DFT results

Calculations on interstitial H near the interface of nitrided SiO2 on 4H-SiC(11-20) (5.3 Å into the 4H-SiC from interface 2, bonded to 1 C + 1 Si at charge +1, bonded to 4 Si at charge -1) with DFT (r2SCAN) (remark: one site in one model; a metastable level in HSE06; its depth differs with its charge; the same calculation in HSE06 missed its lab check) yield an ε(0/-1) − E_VBM, 4H-SiC of 0.84 eV.